{"compound": "hafnium silicon oxynitride glass (Hf0.54Si0.46O0.8N0.8)", "method": "r2SCAN+rVV10", "remark": "a learned potential made the glass", "density ρ [g/cm³]": 6.97}
{"compound": "silicon magnesium oxynitride glass (Si0.69Mg0.31O0.676N0.676)", "method": "r2SCAN+rVV10", "remark": "a learned potential made the glass", "density ρ [g/cm³]": 2.84}
{"compound": "Al0.66Nb0.27Hf0.07O1.81 glass", "method": "r2SCAN+rVV10", "remark": "a learned potential made the glass", "density ρ [g/cm³]": 4.39}
{"compound": "Al0.34B0.33Si0.33O1.66 glass", "method": "r2SCAN+rVV10", "remark": "a learned potential made the glass", "density ρ [g/cm³]": 2.332, "tensile modulus [GPa]": 65.549, "average coordination number of the cations": 3.790, "mean bond distance [Å]": 1.615, "E_form [eV per atom]": -2.870}
{"compound": "Al0.76Zr0.18Si0.06O1.62 glass", "method": "r2SCAN+rVV10", "remark": "a learned potential made the glass", "density ρ [g/cm³]": 3.62}
{"compound": "W0.56Cu0.39P0.05 glass", "method": "r2SCAN", "remark": "a learned potential made the glass; some cells are partly ordered", "density ρ [g/cm³]": 14.9}
{"compound": "In0.46Sn0.24Zn0.2Ga0.1O1.52 glass", "method": "r2SCAN+rVV10", "remark": "a learned potential made the glass", "density ρ [g/cm³]": 6.45}
{"compound": "B0.39Si0.37Ge0.24O1.8 glass", "method": "r2SCAN+rVV10", "remark": "a learned potential made the glass", "density ρ [g/cm³]": 2.542, "tensile modulus [GPa]": 43.066, "average coordination number of the cations": 3.609, "mean bond distance [Å]": 1.573, "E_form [eV per atom]": -2.490}
{"compound": "amorphous As24S76", "method": "r2SCAN+rVV10", "remark": "a learned potential made the glass", "density ρ [g/cm³]": 2.664, "tensile modulus [GPa]": 12.625, "average coordination number Z": 2.233, "mean bond distance [Å]": 2.201, "E_form [eV per atom]": 0.002}
{"compound": "Se0.72Ge0.28 glass", "method": "r2SCAN+rVV10", "remark": "a learned potential made the glass", "density ρ [g/cm³]": 4.19}
{"compound": "SnInOx glass (Sn:In = 54:46)", "method": "r2SCAN+rVV10", "remark": "a learned potential made the glass", "density ρ [g/cm³]": 6.73}
{"compound": "hafnium aluminum oxynitride glass (Hf0.71Al0.29O0.76N0.73)", "method": "r2SCAN+rVV10", "remark": "a learned potential made the glass", "density ρ [g/cm³]": 8.519, "tensile modulus [GPa]": 175.379, "average coordination number of the cations": 5.453, "mean bond distance [Å]": 2.074, "E_form [eV per atom]": -2.582}